Computed values

DFT (r2SCAN) gives Al2BeMgBaN4 (space group P4_2/m) a V/N of 12 Å³/atom.
DFT (r2SCAN) predicts that SmPaO4 (space group Fd-3m) has a V/N of 13 Å³/atom.